DFT results

Cd4GeTe2Se4 (Cc) was studied in HSE06+D3, where its bulk modulus K at the HSE06 level equals 35 GPa, its shear modulus (HSE06) equals 18 GPa, its Young's modulus calculated with HSE06 equals 46 GPa, its mean sound velocity v_m equals 1.92 km s⁻¹ and its minimum shear modulus equals 16.2 GPa. The (010) surface of Li3YCo2Zr2N6 (Cm) was studied in r²SCAN, where its specific surface energy equals 1.61 J m-2.